{"formula": "BaH2", "sg": "Pnma", "case": "+2.4% uniaxial strain along [100], other dimensions held", "xc": "HSE06@PBE", "theoretical band gap [eV]": 3.78}
{"formula": "Ti2Pt2GeSi", "sg": "Pmn2_1, orthorhombic", "case": "under uniaxial strain of +1% in the [010] direction", "xc": "r²SCAN", "theoretical band gap [eV]": 0.00}